{"compound": "brownmillerite Sr₂In₂O₅", "method": "r2SCAN+rVV10", "calculated minimum direct band gap [eV]": 1.401}